formula, space group, system, method, remark, effective mass of electrons [m_0]
LaLuAl2O6, I-42m, +2% uniaxial strain along [110], DFT (PBEsol), -, 0.74
Cs2KInI6, Fm-3m, "+2.4% biaxial strain in the (001) plane, other dimensions held", DFT (PBE), -, 0.32
ScH2F, P4/mmm, -, DFT (PBE), -, 1.04
ScGaAlN3, "Imm2, no. 44", -, DFT (PBE), -, 0.51
InPS2Te2, "C2, no. 5", -, r2SCAN+D3(BJ), -, 0.40
PbZnS2, Cm, -0.75% biaxial strain in the (010) plane, DFT (PBEsol), -, 0.43
La2AlLuO6, "Pm, no. 6", -, DFT (PBE), -, 0.53
GeSiO4, "C2, no. 5", "(001) biaxial strain, ε = +2.4%", DFT (PBEsol), -, 0.58
Ge3Si5, "P3m1, no. 156", "(0001) biaxial strain, ε = -1%", DFT (PBE), doubtful: the gap is so narrow that the bands may be inverted, 0.31
GaAl3P4, "Cc, no. 9", -, TPSS, doubtful, 0.33
YTi2NbO8, "I-4, no. 82", -, DFT (PBEsol), doubtful, 1.53
TaVO5, "P2_1/m, no. 11", -, r2SCAN meta-GGA, -, 2.81